Calculations on Cu2La2SbP [P-6m2] with HSE06 (remark: doubtful: it includes the strain energy of another functional's geometry) yield a ΔEf of -0.99 eV/atom.
With LDA, we obtain for AuTi7 [P4/mmm] (remark: doubtful: it includes the strain energy of another functional's geometry) a ΔEf of -0.07 eV/atom.
Calculations on AlCuHf2 [Pmmm] with LDA yield a ΔEf of -0.21 eV/atom.
With HSE06, we obtain for Pt2PbSrBa2O6 [Cm] a ΔEf of -1.73 eV/atom.
With MS2, we obtain for Cu6NiRh [P4/mmm] (remark: doubtful: it includes the strain energy of another functional's geometry) a ΔEf of 0.06 eV/atom.
Calculations on Ga2InP2Sb [Cm] with LDA (remark: doubtful: it includes the strain energy of another functional's geometry) yield a ΔEf of -0.15 eV/atom.
Calculations on NiTiSi2 [P4/nmm] with r²SCAN yield a ΔEf of -0.58 eV/atom.
Calculations on BiAsTe3 [Cm] with HSE06+D3(BJ) yield a ΔEf of -0.09 eV/atom.
With LDA, we obtain for Cd2Zn3S4Te [R3m] a ΔEf of -0.67 eV/atom.
Calculations on LaSrO4 [Cm] with r²SCAN yield a ΔEf of -2.48 eV/atom.
Calculations on GaInAg2Se4 [I-42m] with PET-OMat-S (machine-learned potential) yield a ΔEf of -0.42 eV/atom.
With r²SCAN, we obtain for Hf2SnSiO8 [Cmm2] a ΔEf of -2.96 eV/atom.
With MACE-MPA-0+D3(BJ) (machine-learned potential), we obtain for HgCa2O2Cl2 [C2/m] a ΔEf of -2.28 eV/atom.
Calculations on Pd2Cd5Ag [Cmmm] with GGA-PBEsol yield a ΔEf of -0.24 eV/atom.
Calculations on SiGeO4 [Cm] with r²SCAN yield a ΔEf of -2.36 eV/atom.
With HSE06, we obtain for MoZrS2Te2 [P3m1] (remark: doubtful: it includes the strain energy of another functional's geometry) a ΔEf of -0.82 eV/atom.
Calculations on NaScTe2 [R3m] with PET-OMAD-S+D3(BJ) (machine-learned potential) yield a ΔEf of -1.07 eV/atom.
Calculations on Cu2Mg2Ba3P4 [P-3m1] with WC yield a ΔEf of -0.89 eV/atom.
With BLYP, we obtain for Zr6N2O [P-31m] (remark: doubtful: it includes the strain energy of another functional's geometry) a ΔEf of -1.46 eV/atom.
With r²SCAN, we obtain for Ga2Ni4ZrY [P-6m2] a ΔEf of -0.57 eV/atom.
With SevenNet-l3i5 (machine-learned potential), we obtain for Ga4InN5 [I-4m2] a ΔEf of -0.37 eV/atom.
With r2SCAN+rVV10, we obtain for WZrS4 [P-6m2] (remark: doubtful: it includes the strain energy of another functional's geometry) a ΔEf of -1.21 eV/atom.
With r²SCAN, we obtain for Ag2CsCl2I [P21/m] a ΔEf of -1.13 eV/atom.
Calculations on Ti2CSb [R-3m] with GGA-PBEsol yield a ΔEf of -0.74 eV/atom.